Calculated properties

Crystal & System & Theory & Remark & Result \\
\hline
aminated monoclinic HfO2(001), with 3.8 bridging NH2 and 3.8 bridging OH per nm² & reaction O-H* + MoO2Cl2 → O-MoO2Cl* + HCl at a full inhibitor layer of aniline (bound by aniline + NH2* → C6H6N* + NH3; 3.8 per nm²), 1.06 nm² cell, gas at 10 Pa & transition-state theory on r²SCAN+rVV10 & not checked against measurements; from a constrained structure, not a true saddle; other bonds change too; the slab has a lower form; with estimated vibrations & log10 of the net rate per site in s⁻¹ at 250 °C, for this reaction in the absence of competing ones -11.6; log10 of the net rate per site in s⁻¹ at 400 °C, for this reaction in the absence of competing ones -9.2; log10 of the net rate per site in s⁻¹ at 550 °C, for this reaction in the absence of competing ones -7.6 \\
a-SiO2 in the dried state (surface concentration of free OH: 1.4/nm²) with Si sites that are strained and exposed & reaction HfCl4 → HfCl3* + Cl* (opening one of the surface's Si-O bonds), 1.45 nm² supercell, gas pressure 10 Pa & transition-state theory on r²SCAN+rVV10 & this method missed its lab check on sticking probabilities; a higher saddle may lie on the way; one patch of a glass that a learned potential made; the slab has a lower form & log10 of the net rate per site in s⁻¹ at 150 °C, for this reaction in the absence of competing ones 4.2; log10 of the net rate per site in s⁻¹ at 250 °C, for this reaction in the absence of competing ones 4.1; log10 of the net rate per site in s⁻¹ at 350 °C, for this reaction in the absence of competing ones 4.1; log10 of the net rate per site in s⁻¹ at 450 °C, for this reaction in the absence of competing ones 4.0 \\
bare TiN(100) & reaction [C12H28NSi]* + Ru(EtCp)2 → EtCp* + [C12H28NSi]Ru(EtCp)* (Ru(EtCp)2 = bis(ethylcyclopentadienyl)ruthenium) at a full inhibitor layer of (dimethylamino)dimethyl(octyl)silane (bound by SiMe2(nOct)(NMe2) → SiC12H28N* + ½ H2; 1.1 per nm²), less one molecule per cell,, 1.78 nm² cell, gas at 10 Pa & transition-state theory on optB88-vdW//r²SCAN+rVV10 & not checked against measurements; from a constrained structure, not a true saddle; its electronic state is in doubt; the final products' energy is unknown; with estimated vibrations & log10 of the net rate per site in s⁻¹ at 150 °C, for this reaction in the absence of competing ones -46.6; log10 of the net rate per site in s⁻¹ at 250 °C, for this reaction in the absence of competing ones -36.8; log10 of the net rate per site in s⁻¹ at 350 °C, for this reaction in the absence of competing ones -31.0 \\
clean W(110) & reaction MoF6 → MoF5* + F* at a full inhibitor layer of aniline (bound by aniline → C6H6N* + ½ H2; 2.7 per nm²), 1.48 nm² supercell, gas pressure 10 Pa & transition-state theory on optB88-vdW//r²SCAN+rVV10 & not checked against measurements; from a constrained structure, not a true saddle; the product can fall back, so it assumes a further step that takes 1 s; with estimated vibrations & log10 of the net rate per site in s⁻¹ at 250 °C, for this reaction in the absence of competing ones 0.6; log10 of the net rate per site in s⁻¹ at 400 °C, for this reaction in the absence of competing ones 0.5; log10 of the net rate per site in s⁻¹ at 550 °C, for this reaction in the absence of competing ones 0.1 \\
clean Cu(111) & reaction CoCp(CO)2 → Co(C5H5)(CO)* + CO* (CoCp(CO)2 = dicarbonyl(cyclopentadienyl)cobalt), 0.88 nm² supercell, gas pressure 10 Pa & transition-state theory on r²SCAN+rVV10 & this method missed its lab check on sticking probabilities; a structure isn't fully relaxed; the product can fall back, so it assumes a further step that takes 1 s & log10 of the net rate per site in s⁻¹ at 150 °C, for this reaction in the absence of competing ones 3.0; log10 of the net rate per site in s⁻¹ at 250 °C, for this reaction in the absence of competing ones 1.3; log10 of the net rate per site in s⁻¹ at 350 °C, for this reaction in the absence of competing ones -0.9; log10 of the net rate per site in s⁻¹ at 450 °C, for this reaction in the absence of competing ones -2.6 \\